Simulation summary

Formula & Space group & System & Method & Remark & Result \\
\hline
gas-phase reaction SiCl3(NHMe) → SiCl3 + NHMe & - & - & a collision-limit estimate on PBE0-D3(BJ) & not checked against measurements & log10 k$_∞$ (s⁻¹), upper bound, 200 °C -26.5; log10 k$_∞$ (s⁻¹), upper bound, 300 °C -18.6; log10 k$_∞$ (s⁻¹), upper bound, 400 °C -13.0 \\
the gas-phase reaction Rh(allyl)(CO)2 → Rh(allyl)(CO) + CO & - & - & PBE0-D3(BJ) & - & r(Rh-C), leaving ligand, reactant geometry 1.874 angstrom; summed Wiberg-Mayer bond order to the departing ligand 0.93; relaxed force constant of the bond that breaks 288 N/m; total Bader charge of the departing ligand in the reactant complex -0.13 e; D$_e$ to unrelaxed fragments 219 kJ mol⁻¹ \\
NiSi & #62 & freestanding 1.11 nm (001) film, slab of 16 atomic planes cleaved to leave Si 0.59 Å above the underlying Ni plane on each face, conduction along [100] at 300 K & r2SCAN meta-GGA & not checked against measurements & width-normalised Sharvin conductance G$_{Sh}$/W 6.52 G₀/nm; area-specific ballistic conductance G$_{bal}$/A 0.454 ×10¹⁵ S/m²; conductance per unit cross section relative to bulk in the ballistic limit 0.701; electrical conductivity normalized to the bulk value for the same constant relaxation time 0.451 \\
fluorinated rutile SnO$_2$ (110) facet with 9.3 × 10¹⁴ F atoms/cm² & - & reaction Sn* + 4 F* + 3 H2(g) → Sn vacancy + SnH3F(g) + 3 HF(g) at a top Sn atom (originally bonded to 5 O and 1 F), periodic surface cell, 1.29 nm² in area & HSE06-D3(BJ)//r2SCAN+rVV10 & r2SCAN+rVV10 missed its lab check on which materials etch; sensitive to the slab's thickness & ΔE$_{rxn}$ per atom removed (overall reaction) 6.26 eV \\